DFT results

Crystal & System & Functional & Result \\
\hline
gaseous BCl(PH3)⁺ & doublet, cation of: chloro(phosphine)boron & ωB97X-D3(BJ) & zero-point energy correction 0.863 eV; lowest harmonic vibrational frequency 104 cm-1; highest harmonic vibrational frequency 2572 cm-1 \\
gaseous ZrH2F2⁺ & doublet, rearranged, cation of: difluorodihydridozirconium & ωB97X-D3(BJ) & zero-point energy correction 0.501 eV; lowest harmonic vibrational frequency 83 cm-1; highest harmonic vibrational frequency 3833 cm-1 \\
gaseous ScCl3(NCMe)⁻ & doublet, anion of: (acetonitrile)trichloroscandium & ωB97X-D3(BJ) & zero-point energy correction 1.328 eV \\
gaseous [MgF2]2 & name: magnesium difluoride dimer & ωB97X-D3(BJ) & zero-point energy correction 0.270 eV; lowest harmonic vibrational frequency 43 cm-1; highest harmonic vibrational frequency 792 cm-1 \\